First-principles data

Task: estimate the DFT (r2SCAN) result for the (112̄) surface plane of α-calcium pentafluoroaluminate (C2/c).
Answer: E_ads of CO (this calculation's functional) -0.313 eV and adsorbate bond length d(CO) 1.122 Å

Q: What does DFT (PBEsol) give for MgY₂Ge₂ (P4/mbm)?
A: The shear modulus of elasticity is 61 GPa and the Young's modulus is 145 GPa.